DFT results

intermetallic Tb2RuPt (space group #123) | r²SCAN+rVV10 (remark: 4f moments left out) | net magnetization: 0.00 μ_B/atom